Calculated properties

When Gd3Ni19B10 in C2/m is calculated with r2SCAN, the plasma frequency ωp is 2.02 eV, the RMS Fermi velocity is 1.75 ×10⁵ m/s, the product of resistivity and mean free path is 22.9 ×10⁻¹⁶ Ω m², the minimum unscreened plasma frequency is 1.81 eV, the plasma frequency along the direction where it is highest is 2.19 eV and the ρ0λ along the best axis is 20.1 ×10⁻¹⁶ Ω m².